First-principles data

1. Pm-3m HoMg(100) on Cmc21 Y3GaO6(110): r2SCAN+rVV10 (remark: this method failed a lab check: work of separation) work of separation 1.73 J/m²